Computed values

Mg3ScAlN4 (Pna21); DFT-r2SCAN; volume: 12 Å³/atom
Ta2NbO8 (C2); DFT-HSE06; calculated band gap: 3.7 eV
Cr9Ga2Si (P42/mmc); DFT-r2SCAN; largest atomic moment: 2.41 μB; magnetisation: 0.00 T; size of the spin polarisation at Fermi level: 4 %; lead of parallel spins over the best other order: -81 meV per magnetic atom
Na2Ca2Nb6W3Te3O36 (P-3m1); DFT-r2SCAN; volume: 13 Å³/atom
Ca3TbAlTi3O12 (Pc); DFT-HSE06; volume: 11 Å³/atom
Ta4NiH5 (Pbcm); a learned potential, on a structure that the potential relaxed and DFT didn't; volume by a learned potential, on a structure that it relaxed and DFT didn't: 9.40 Å³ per atom; formation energy by a learned potential, on a structure that it relaxed and DFT didn't: -0.127 eV per atom; energy above rivals by a learned potential, on a structure that it relaxed and DFT didn't: 65 meV per atom
TiWN2 (P63/mmc); DFT-r2SCAN; density: 11.01 g/cm³; cohesive energy: 6.53 eV/atom; states at Fermi level: 0.509 per eV per atom
HgCdSi2P4 (I-4), (102) surface; r2SCAN+rVV10; surface energy: 0.9 J/m2
LaGeNbSe5 (P21); r2SCAN+rVV10; net magnetic moment: 0.0 μB/atom
TiPdAu3 (Cm); DFT-r2SCAN; formation energy: -0.4 eV/atom
YMn2Si2 (I4/mmm), (105) surface; DFT-r2SCAN; surface energy: 1.8 J/m2
Na2Ni3TiO6 (C2/m); DFT-r2SCAN; density: 5.20 g/cm³; energy above competing phases: 48 meV/atom; cohesive energy: 5.02 eV/atom
Ti2Si5 (Pmmn); DFT-r2SCAN; net magnetic moment: 0.0 μB/atom
BaSr2Tc3O9 (I4/mmm); HSEsol; calculated least direct gap: 2.78 eV; density: 6.79 g/cm³; energy above competing phases: 7 meV/atom
MgMn2Pd3 (P2/m); DFT-r2SCAN; lead of parallel spins over the best other order: -94 meV per magnetic atom
Ba2PdMoTe4 (P1); DFT-r2SCAN; volume: 34 Å³/atom